DFT results

Na₃Pr₂HoSe₆ (space group C2/m)
functional: r2SCAN+rVV10
valence-band separation E_v1 − E_v2: 0.00 eV